Simulation summary

vdW-DF3-opt1 gives magnesium boron nitride in P4/mmm a formation energy of -1.02 eV/atom.

DFT-LDA gives PtAl7 in Fm-3m a formation energy of -0.25 eV/atom.

optB86b-vdW predicts that KLi2AsS4 in I-42m (remark: doubtful: it includes the strain energy of another functional's geometry) has a formation energy of -0.98 eV/atom.

r2SCAN meta-GGA gives MoRhPt in I4mm a formation energy of -0.27 eV/atom.